Computed values

Li on Zr's site in Pb2ZrTiO6 [R3m] (with the pure elements as reservoirs) was studied in HSE (remark: a lower state may be missing; a hybrid suits this metal reservoir poorly; not checked against measurements), where its formation energy with Fermi level at valence band top (charge +3) equals 7.62 eV. The point defect K_i in ordered Ga0.5Al0.5Sb [P-4m2] (an ordered alloy, in the growth that favours it most, with chemical potentials relative to the elements of -1.03 eV for K) was studied in r2SCAN+rVV10 with HSE06 band edges (remark: a lower state may be missing; not checked against measurements), where its formation energy with Fermi level at valence band top (charge +1) equals 1.59 eV and its formation energy with Fermi level in mid gap equals 2.13 eV.